HSE run on Y6BiP2Te3 in P-1, neutral hydrogen in an interstitial position (H_i), 36-atom supercell, referenced to the pure elements (remark: doubtful: it includes the strain energy of another functional's geometry) finished: formation energy = 0.05 eV
r²SCAN run on BaMgO2 in P3121, neutral Ba vacancy, 36-atom cell, from the pure elements finished: formation energy = 8.48 eV
PET-OMat-S (machine-learned potential) run on Mg2Pb5Se7 in P-1, neutral Mg interstitial, 28-atom cell, from the pure elements finished: formation energy = 0.54 eV
HSE run on ScNbGe in I4/mmm, neutral germanium vacancy (V_Ge), 30-atom supercell, referenced to the pure elements (remark: doubtful: it includes the strain energy of another functional's geometry) finished: formation energy = 3.60 eV
PET-OMat-S (machine-learned potential) run on ScFe3 in R-3m, neutral scandium vacancy (V_Sc) (16-fold site), 36-atom host supercell, Fe-rich regime finished: formation energy = 2.99 eV
r²SCAN run on CaRh2GaGe in I4mm, neutral calcium vacancy (V_Ca), 25-atom supercell, referenced to the pure elements finished: formation energy = 3.60 eV
HSE run on CaAu2 in Imma, neutral Au interstitial, 24-atom cell, Ca-rich (remark: doubtful: it includes the strain energy of another functional's geometry) finished: formation energy = 1.81 eV
HSE run on Li2Cd2PSb in R3m, neutral lithium vacancy (V_Li) (4-fold site), 24-atom supercell, referenced to the pure elements (remark: doubtful: it includes the strain energy of another functional's geometry) finished: formation energy = 1.65 eV
SCAN+rVV10 run on Ga6P3As2Sb in Pmm2, neutral native antimony interstitial (Sb_i), 24-atom supercell, referenced to the pure elements (remark: doubtful: it includes the strain energy of another functional's geometry) finished: formation energy = 3.70 eV
r²SCAN run on Ba3Hf2MnO9 in P-3m1, neutral hafnium vacancy (V_Hf), 30-atom supercell, referenced to the pure elements (remark: doubtful: it includes the strain energy of another functional's geometry) finished: formation energy = 16.45 eV
LAK run on Mg3Y3PdGa2 in P31m, neutral palladium-on-gallium antisite defect (Pd_Ga), 27-atom supercell, referenced to the pure elements (remark: doubtful: it includes the strain energy of another functional's geometry) finished: formation energy = 0.08 eV
r²SCAN run on Ga8PAs7 in Fmm2, neutral phosphorus-on-arsenic antisite defect (P_As) (site 1 of 3), 32-atom supercell, referenced to the pure elements finished: formation energy = -0.09 eV